Computed values

## HgCd7Te8 in F-43m, No. 216, tellurium-on-mercury antisite defect (Te_{Hg})
HSE06 results
remark: further charges may be stable
PL band width W(300 K) for electron capture by the +1 state: 0.34 eV

## YSc3O6 in Ia-3, No. 206, substitutional nitrogen on the oxygen site (N_{O})
HSE06 results
PL band width W(300 K) for electron capture by the 0 state: 0.69 eV

## Hg3ZrS2Cl6(11-1) surface in P21/c, No. 14, outermost layer Hg, subsurface Cl, from the bulk band edges
r2SCAN+rVV10 results
conduction band minimum below the vacuum level: 4.36 eV

## SmZnSn(10-10) surface in P63/mmc, No. 194, outermost layer 0.5 Sm (out of 2 Sm), subsurface Zn (out of ZnSn), Sn (out of ZnSn), 1.5 Sm (out of 2 Sm) and ZnSn
r²SCAN results
surface energy: 1.36 J m-2

## CePdIn4 in Cmcm, (001) surface, ending in half a plane of CePdIn over In
r²SCAN results
mean tensile surface stress (τ_11 + τ_22)/2: 0.5 N/m

## AgCr2Te4 in Fd-3m, No. 227
r2SCAN+rVV10 results
net magnetic moment μ: 0.81 μB per atom

## monoclinic ZrO2, substitutional lanthanum on the zirconium site neighboring substitutional fluorine on the oxygen site (La_{Zr}–F_{O})
PBE0 results
pair binding energy (isolated defects minus complex) for (F_{O}–La_{Zr})^{1+} from F_{O}^{1+} + La_{Zr}^{0}: 0.26 eV
pair binding energy (isolated defects minus complex) for (F_{O}–La_{Zr})^{0} from F_{O}^{1+} + La_{Zr}^{1-}: 0.47 eV

## GdTl3(111) surface in Pm-3m, No. 221, outermost layer GdTl3, subsurface GdTl3
r²SCAN results
mean tensile surface stress (τ_11 + τ_22)/2: 1.5 N/m

## alpha-As2Se3, substitutional tin on the arsenic site (Sn_{As}), 4e site (0.37, 0.2, 0.76)
r2SCAN+rVV10 with HSE06 band edges results
number of singly occupied orbitals in the +1 charge state: 0.00
number of singly occupied orbitals in the 0 charge state: 1
number of singly occupied orbitals in the -1 charge state: 0.00

## Nd2CoMnO6 in P21/c, (10-1) surface, ending in O over O and O
r2SCAN+U results
shift of the outer O atoms toward the vacuum, relative to the slab midplane: -0.22 Å

## MnCo3(10-11) surface in P-6m2, No. 187, outermost layer Co, subsurface Co and Co
r²SCAN results
work function φ: 4.69 eV

## In3Te4(10-14) surface in R-3m, No. 166, outermost layer half a layer of In, subsurface Te
r2SCAN+rVV10 results
shift of the outer In atoms toward the vacuum, relative to the slab midplane: -0.01 Å

## CdZnGe2P4(110) surface in I-4, No. 82, outermost layer CdGeP2, subsurface P, from the bulk band edges
r²SCAN results
conduction band minimum below the vacuum level: 3.99 eV

## BaVO2(SeO3)F(100) surface in Pbca, No. 61, outermost layer O, subsurface V, from the bulk band edges
r²SCAN results
conduction band minimum below the vacuum level: 3.89 eV

## 2H-MoS2, molybdenum vacancy neighboring substitutional phosphorus on the sulfur site (V_{Mo}–P_{S})
HSE06 results
remark: P_S–v_Mo(0) can rearrange into a lower defect; P_S–v_Mo(-1) can rearrange into a lower defect; P_S–v_Mo can rearrange into a lower defect
transition level ε(0/1-) measured from the VBM: 0.30 eV
transition level ε(0/1-) measured down from the CBM: 1.14 eV

## Cd2ZnSe2S in Cmc21, No. 36, cadmium vacancy (V_{Cd})
HSE06 results
remark: further charges may be stable
transition level ε(2+/0) measured from the VBM: 0.55 eV
transition level ε(2+/0) measured down from the CBM: 1.47 eV
transition level ε(0/2-) measured from the VBM: 0.89 eV
transition level ε(0/2-) measured down from the CBM: 1.14 eV